Simulation summary

K2CdSiSe4 in I-42m | PET-OMAD-S (machine-learned potential) | enthalpy of formation -0.9 eV atom⁻¹
Sr2TeI2 in P-3m1, +1% biaxial strain in the (0001) plane | r²SCAN+D3(BJ) | atomic volume 43 A^3/atom
BaSrAl2Ga2O8 in P-3, +1% biaxial strain in the (0001) plane, other dimensions held | r2SCAN meta-GGA (remark: without LO-TO splitting) | highest Γ-point phonon frequency 903 cm^-1
Cd2InAl3O8 in R-3m, no. 166, in the unit cell of Zn2InAl3O8 | B3PW91 | theoretical direct band gap 4.626 eV
SrB2SiS6 in P1, no. 1 | MACE-MPA-0 (machine-learned potential) | bulk modulus K 49 GPa
Pb2GeSiS8 in C2/m, no. 12 | r²SCAN+rVV10 | enthalpy of formation -0.2 eV atom⁻¹
CrB-type nickel monoboride, +4.5% [100]/[010] shear strain | HSE06 hybrid DFT | density of states within about 0.2 eV of the Fermi energy 0.192 states/eV per atom | mean Fermi speed 6.699 10⁵ m/s | strain energy per atom 7.242 meV per atom | shear stress 6.544 GPa
AlBN2 in Pc, +1.5% uniaxial strain along [001], other dimensions held | HSE06 hybrid DFT | theoretical direct band gap 4.382 eV
Cr2RhAu5 in I4/mmm, no. 139 | GGA-PBEsol | density of states within about 0.2 eV of the Fermi energy 0.678 states/eV per atom | electron spin polarization in an energy window around EF 75.67 % | Voigt–Reuss–Hill shear modulus 52.11 GPa | Young's modulus (Voigt–Reuss–Hill average) 142.3 GPa | c11 232.7 GPa | c12 137.9 GPa
GaAl2BSb4 in P3m1, no. 156 | r2SCAN meta-GGA (remark: doubtful; metallic, and in good metals electrons carry most of the heat; the lattice part leaves out scattering by electrons, so may be too high) | phonon thermal conductivity along the c-axis at 300 K 14.39 W/(m K)
Ca2Cu2PAs in P-6m2 | LDA (VWN) | density of states within about 0.2 eV of the Fermi energy 0.163 states/eV per atom
Cd2In3GaO8 in R-3m | r2SCAN meta-GGA (remark: doubtful) | directional harmonic mean hole mass ⟨1/mh*⟩⁻¹ 1.559 m_0